DFT results

- SiO2(101) (α-cristobalite, 4.9 single silanols/nm²), reaction O-SiH2(NHtBu)* + H2O2 → O-SiH(NHtBu)(OH)* + H2O (oxidant's insertion; following O-H* + SiH2(NHtBu)2 → O-SiH2(NHtBu)* + tBuNH2; the grafted Si is bonded to one O of the surface), 1.63 nm² cell: transition-state theory on rev-vdW-DF2//r2SCAN+rVV10 (remark: not checked against measurements) log10 k for the surface reaction of the adsorbed reactant (k in s⁻¹, 300 °C) 3.7, log10 k for the surface reaction of the adsorbed reactant (k in s⁻¹, 400 °C) 4.9